CuSbOS in P4/nmm, no. 129; r²SCAN; electron occupation of the 3d subshell per copper atom 9.8; DOS-weighted average of E − E_VBM over occupied Cu 3d states -2.27 eV; electron occupation of the 5s subshell per antimony atom 1.8; DOS-weighted average of E − E_VBM over occupied Sb 5s states -8.50 eV; electron occupation of the 5p subshell per antimony atom 1.6; DOS-weighted average of E − E_VBM over occupied Sb 5p states -5.79 eV